Calculated properties

formula & symmetry & method & remark & result & expt. \\
\hline
Pt2Hf2Sr & I4/mmm & DFT (r2SCAN) & metallic, and in good metals electrons carry most of the heat & electronic thermal conductivity LσT at room temperature (Wiedemann–Franz) 31 W m-1 K-1; B/G 2.45; v_l 3.71 km/s; transverse sound velocity 1.91 km/s; Debye velocity 2.14 km/s; Debye temperature 222 K; minimal lattice thermal conductivity (k_min) 0.51 W m-1 K-1 & - \\
C11H8N2 & P-1 & hybrid DFT (HSE06) & - & calculated minimum vertical gap between the valence and conduction bands 3.27 eV; calculated band-gap energy (incl. SOC) 3.19 eV & - \\
ScNiBaSe3 & P-1 & r2SCAN+rVV10 & - & number of electrons in occupied 5p states per Ba atom 6.0; Ba 5p-band center vs. VBM (occupied states) -13.45 eV; number of electrons in occupied 3d states per Ni atom 8.8; Ni 3d-band center vs. VBM (occupied states) -1.84 eV; number of electrons in occupied 3d states per Sc atom 1.7; number of electrons in occupied 4p states per Se atom 5.0 & - \\
InAgS2 & R3m & r2SCAN shifted to the HSE06 gap & - & index of refraction at 589 nm for light polarized perpendicular to the c-axis 2.88; refractive index for 589 nm light polarised parallel to the c-axis 3.08 & InAgS2 (chalcopyrite, I-42d): refractive index 2.5 \\
Li2Sr4Cd3P6 & Cmcm & r2SCAN shifted to the HSE06 gap & - & index of refraction for a-polarized light (589 nm) 3.35; index of refraction along b at a wavelength of 589 nm 3.80; refractive index for 589 nm light polarised parallel to the c-axis 3.26 & - \\
Y3Fe2Ni4 & C2/m & DFT (r2SCAN) & - & maximum spin moment within an atomic sphere 2.85 μB & - \\
Mg4P6N12S & I-43m & DFT (r2SCAN) & - & modulus of rigidity (G) 78.2 GPa; Young modulus 201 GPa; Poisson's ratio ν 0.28; calculated density 2.82 g/cm^3; B 153 GPa; universal elastic anisotropy index 0.29 & - \\
Nb2HfC3 & Immm & DFT (r2SCAN) & - & absorptive part of the interband relative permittivity at 3 eV 7.8; absorptive part of the interband relative permittivity at 5 eV 12 & - \\